Calculated properties

Q: What does DFT-r2SCAN give for SrCaSi4 in I-4m2?
A: The Sr-4d N(EF) per eV per Sr atom is 0.20, the Ca-3d N(EF) per eV per Ca atom is 0.17 and the Si-3p N(EF) per eV per Si atom is 0.21.

Q: What does DFT-r2SCAN give for HfCu6Si2 in P4/mmm?
A: The Hf-5d N(EF) per eV per Hf atom is 0.67, the Cu-3d N(EF) per eV per Cu atom is 0.12 and the Si-3p N(EF) per eV per Si atom is 0.29.

Task: estimate the DFT-r2SCAN result for molybdenum aluminum boride (Mo3AlB4) in Pmmm.
Answer: Mo-4d N(EF) per eV per Mo atom 0.72, Al-3p N(EF) per eV per Al atom 0.089 and B-2p N(EF) per eV per B atom 0.068

Q: What does r2SCAN+rVV10 give for Sr5Mg2Sb5F in Cmcm?
A: The Sr-4d N(EF) per eV per Sr atom is 0.031, the Sb-5s N(EF) per eV per Sb atom is 0.004, the Sb-5p N(EF) per eV per Sb atom is 0.074 and the F-2p N(EF) per eV per F atom is 0.00.

Task: estimate the DFT-r2SCAN result for HfGa12 in Im-3.
Answer: Hf-5d N(EF) per eV per Hf atom 1.20, Ga-4s N(EF) per eV per Ga atom 0.080 and Ga-4p N(EF) per eV per Ga atom 0.35

Q: What does DFT-r2SCAN give for the Mg-Mn-Pt compound MgMnPt2 in P4/mmm?
A: The Mn-3d N(EF) per eV per Mn atom is 0.17 and the Pt-5d N(EF) per eV per Pt atom is 0.14.

Q: What does DFT-r2SCAN give for the Sr-Cu compound SrCu3 in P63/mmc?
A: The Sr-4d N(EF) per eV per Sr atom is 0.49 and the Cu-3d N(EF) per eV per Cu atom is 0.093.

Task: estimate the r2SCAN+U result for lithium cerium fluoride (Li6Ce4F19) in I23.
Answer: Ce-5d N(EF) per eV per Ce atom 0.006, Ce-4f N(EF) per eV per Ce atom 4.29 and F-2p N(EF) per eV per F atom 0.018

Q: What does DFT-r2SCAN give for the Sc-Zr-Zn compound ScZr3Zn4 in P4/mmm?
A: The Sc-3d N(EF) per eV per Sc atom is 0.98, the Zr-4d N(EF) per eV per Zr atom is 0.90 and the Zn-3d N(EF) per eV per Zn atom is 0.012.

Q: What does DFT-r2SCAN give for Ca3RhP2 in Pnma?
A: The Ca-3d N(EF) per eV per Ca atom is 0.13, the Rh-4d N(EF) per eV per Rh atom is 0.66 and the P-3p N(EF) per eV per P atom is 0.27.

Q: What does DFT-r2SCAN give for HfTi2V in P4/mmm?
A: The Hf-5d N(EF) per eV per Hf atom is 0.89, the Ti-3d N(EF) per eV per Ti atom is 1.17 and the V-3d N(EF) per eV per V atom is 0.42.

Q: What does DFT-r2SCAN give for the Ca-Pt-Cu-Ga compound CaPtCuGa2 in I-4m2?
A: The Ca-3d N(EF) per eV per Ca atom is 0.41, the Pt-5d N(EF) per eV per Pt atom is 0.35, the Cu-3d N(EF) per eV per Cu atom is 0.13, the Ga-4s N(EF) per eV per Ga atom is 0.055 and the Ga-4p N(EF) per eV per Ga atom is 0.52.